YSc2AlN4 in Cmmm, +3.6% biaxial strain in the (010) plane, other dimensions held
functional: r²SCAN
average nearest-neighbour interatomic distance: 2.237 angstrom
minimum first-shell coordination distance d_min of Sc: 2.272 angstrom
longest Sc bond length in the first coordination shell: 2.330 angstrom

ilmenite magnesium metastannate
functional: GGA-PBEsol
orientationally averaged electronic relative permittivity ε_r,∞: 3.934
orientationally averaged refractive index in the long-wavelength limit: 1.984

barium disilicide (BaSi₂) in P6/mmm, +1% uniaxial deformation along [112̄0]
functional: GGA-PBEsol
lowest zone-centre optic mode frequency (negative when imaginary): -75.84 1/cm

In4Al3As2Bi5 in R3m
functional: r²SCAN
cell volume per atom: 33 A^3/atom

half-Heusler BiCoHf
functional: LDA
calculated direct band gap: 1.687 eV

AlAuMo in I4mm
functional: GGA-PBEsol
Debye temperature Θ_D from the average sound velocity: 266.9 K

Sc2Pd2CuAu in Amm2, on the lattice of Sc2Pd2AgAu
functional: GGA-PBEsol
remark: without LO-TO splitting
highest optical phonon frequency at Γ: 236 1/cm

SiSTe in P2₁/c
functional: BEEF-vdW
cell volume per atom: 33 A^3/atom